First-principles data

Task: estimate the r²SCAN+U result for CaFeP4O12 (C2/c).
Answer: net spin moment 0.00 μB per atom

Task: estimate the r²SCAN result for Sc2FeIn8 (P4/mmm).
Answer: net spin moment 0.00 μB per atom

Task: estimate the r²SCAN+U+rVV10 result for RbKCuCl4 (P21/m).
Answer: net spin moment 0.00 μB per atom

Task: estimate the r²SCAN result for Ba2Ca3Ag2 (C2/m).
Answer: net spin moment 0.06 μB per atom

Q: What does r²SCAN+rVV10 give for C4H12CuN2O4 (P21/c)?
A: The net spin moment is 0.04 μB per atom.

Q: What does r²SCAN+rVV10 give for FeZnSb6 (C2/m)?
A: The net spin moment is 0.00 μB per atom.

Task: estimate the r²SCAN+U result for SrMg14MnO16 (Pmmm).
Answer: net spin moment 0.00 μB per atom

Task: estimate the r²SCAN+U result for Fr2NpCl6 (Fm-3m).
Answer: net spin moment 0.33 μB per atom

Q: What does r²SCAN+U give for KV3O7 (C2/m)?
A: The net spin moment is 0.18 μB per atom.

Q: What does r²SCAN+U give for Ruddlesden-Popper Sr4Fe3O10?
A: The net spin moment is 0.71 μB per atom.

Q: What does r²SCAN give for Fe2Pd3Pt3 (Pmmm)?
A: The net spin moment is 1.17 μB per atom.

Q: What does r²SCAN+rVV10 give for Ag2MnSnTe4 (Pmn21)?
A: The net spin moment is 0.00 μB per atom.

In the lab, Mn3Ge (D0_22, I4/mmm) shows a saturation moment per atom of 0.23 μB (298 K, composition Mn3.4Ge).
Q: What does r²SCAN give for Mn3Ge (Pm-3n)?
A: The net spin moment is 0.00 μB per atom.

Q: What does r²SCAN give for BaCuO2 (barium cuprate) (R-3m)?
A: The net spin moment is 0.25 μB per atom.

Task: estimate the r²SCAN+rVV10 result for Cs2KNp2S7 (I4/mmm).
Answer: net spin moment 0.00 μB per atom

Task: estimate the r²SCAN result for Y3Mn2C6 (P63/m).
Answer: net spin moment 0.27 μB per atom

Task: estimate the r²SCAN result for EuCuTeF (P4/nmm).
Answer: net spin moment 1.75 μB per atom

Task: estimate the r²SCAN+rVV10 result for MnSn4Te5 (I4).
Answer: net spin moment 0.00 μB per atom

Q: What does r²SCAN+U+rVV10 give for (NH4)2MnCl4·2H2O (I-42m)?
A: The net spin moment is 0.00 μB per atom.

Task: estimate the r²SCAN result for Cu2SbF8 (C2/m).
Answer: net spin moment 0.09 μB per atom

Q: What does r²SCAN+rVV10 give for Ce2SnAt2 (R-3m)?
A: The net spin moment is 0.00 μB per atom.

Task: estimate the r²SCAN+U result for Mg2Cr2O7 (C2/m).
Answer: net spin moment 0.18 μB per atom

Q: What does r²SCAN+rVV10 give for Y6MnBr10 (P-1)?
A: The net spin moment is 0.00 μB per atom.

Task: estimate the r²SCAN result for Ti8Nb2Ir (C2/m).
Answer: net spin moment 0.00 μB per atom

Task: estimate the r²SCAN result for CuRh3O6 (R3).
Answer: net spin moment 0.20 μB per atom

Q: What does r²SCAN+U give for Cu2SnF8 (C2/m)?
A: The net spin moment is 0.00 μB per atom.

Task: estimate the r²SCAN+U result for Cs2PuBr4Cl2 (C2/m).
Answer: net spin moment 0.00 μB per atom

Task: estimate the r²SCAN result for CdPa4O10 (I4/m).
Answer: net spin moment 0.13 μB per atom

Q: What does r²SCAN give for YSc3Ga2 (Immm)?
A: The net spin moment is 0.21 μB per atom.

Task: estimate the r²SCAN result for Zr3Fe2In3 (P-62m).
Answer: net spin moment 0.31 μB per atom

Task: estimate the r²SCAN result for Sr6Ir2In (Immm).
Answer: net spin moment 0.23 μB per atom

Task: estimate the r²SCAN result for La11Cu4Si6 (C2/m).
Answer: net spin moment 0.03 μB per atom